DFT results

At the r2SCAN+rVV10 level, BiBa$_{2}$GeS$_{5}$ (Cmc2$_{1}$, No. 36) shows a band centre from the Fermi level (filled shells, Ge 4s) of -9.23 eV, an electrons per atom (filled shells, Ge 4p) of 2.2, an electrons per atom (filled shells, S 3p) of 4.9 and a band centre from the Fermi level (filled shells, S 3p) of -3.45 eV.